Calculated properties

compound	space group	case	method	remark	result
FeCoNi	Imm2	(010) surface, 3.5 Å film	PBE	-	net magnetization 1.79 Bohr magnetons per atom
BP	P-6m2	sheet, 1 layer	r2SCAN	-	electron affinity (EA) 4.16 eV
TaNbWS6	Cm	sheet, 2 layers	PBE+D3(BJ)	-	avg. NN distance r_NN 2.437 angstrom; separation of the outermost nuclei along the surface normal 9.123 angstrom; average interlayer distance d 5.951 angstrom
monoclinic HfSi₈Ta₂Ti	Cm	-	r2SCAN	-	near-Fermi-level density of states (DOS, window half-width ≈ 0.4 eV) 0.374 states/eV per atom; mixing energy relative to TiTaSi₄ and HfTaSi₄ in the C2/m structure 1.659 meV atom⁻¹
trigonal Ge₂SbScSe₅	P3m1	nanosheet, 1 layer	rev-vdW-DF2	doubtful	ionisation energy 5.10 eV
trigonal Au₂CuSn₃	P3̄m1	Sb_Sn (site 1 of 3), 16.7% Sb	PBE	-	near-Fermi-level density of states (DOS, window half-width ≈ 0.4 eV) 0.390 states/eV per atom
AlAs	-	thin (110)-oriented layer, about 12 Å thick, with Sb for the outermost As	LDA	-	ionisation energy 4.79 eV
trigonal AlGaNP	P3m1	V_Ga⁰, 36-atom cell	PBEsol	-	largest host-atom relaxation distance 0.502 angstrom